Sn diffusion along the Σ5 (210)[001] symmetric tilt grain boundary in fcc Rh; PBEsol (remark: the same calculation in r2SCAN missed its lab check); activation energy including any defect formation (along [001]) 2.18 eV; activation energy including any defect formation (along [1-20]) 2.74 eV; activation energy in the easiest direction minus the bulk's -1.57 eV; activation energy in the easiest direction minus the bulk's, plus the segregation energy -2.27 eV
C diffusion along the Σ5 (310)[001] symmetric tilt grain boundary in fcc Au; r2SCAN (remark: this method missed its lab check); activation energy including any defect formation (along [001]) 0.56 eV; activation energy including any defect formation (along [1-30]) 0.64 eV; activation energy in the easiest direction minus the bulk's 0.04 eV; activation energy in the easiest direction minus the bulk's, plus the segregation energy -0.84 eV